## a-InGaZnO$_4$ (cooling rate 270 K/ps), O atom (neighbours In at 2.09 Å (which has 3 O), In at 2.20 Å (5 O), In at 2.30 Å (6 O); 3.23 Å from the defect) at an O vacancy (charge 0; the missing O was bonded to 3 In and 1 Ga; nearest metals In at 1.5 Å, In at 2.1 Å, In at 2.4 Å, Ga at 2.8 Å and In at 3.7 Å)
HSE06 on r2SCAN geometries results
remark: such values missed their lab check; a learned potential made the glass
quadrupole coupling C_Q of ¹⁷O: 4.95 MHz
field-gradient asymmetry η: 0.83